First-principles data

| formula | case | theory | remark | length of the breaking Ru-C bond in the transition state [Å] | length of the forming C-O bond in the transition state [Å] | TS imaginary mode frequency with a frozen slab (absolute value) [cm-1] | net QTAIM charge on the adsorbate in the transition state [e] | zero-point energy contribution to the forward activation barrier [eV] |
|---|---|---|---|---|---|---|---|---|
| reaction Ru(cymene)* + O* → Ru* + cyclo[C(CH(CH3)2)CHCHC(CH3)(O)CHCH]* on Ru(10-11) | cymene: p-cymene | rev-vdW-DF2 | the saddle is only one stage's, and another may be higher; DFT didn't follow the whole path | 4.29 | 1.43 | 50 | -0.92 | -0.06 |